Calculated properties

Cu1 Rb1 Se4 (P2_12_12_1) | r2SCAN+rVV10 | Pugh ratio (K/G) 1.55 | longitudinal sound velocity vL 2.85 km s⁻¹ | shear-wave speed cs 1.68 km s⁻¹ | mean sound velocity vm 1.86 km s⁻¹ | Debye temperature 186 K | minimal lattice thermal conductivity (k_min) 0.39 W/mK
La1 Mn1 N3 (P-1) | r2SCAN | Pugh ratio (K/G) 2.27 | longitudinal sound velocity vL 5.29 km s⁻¹ | shear-wave speed cs 2.79 km s⁻¹ | mean sound velocity vm 3.12 km s⁻¹ | Debye temperature 389 K | minimal lattice thermal conductivity (k_min) 1.1 W/mK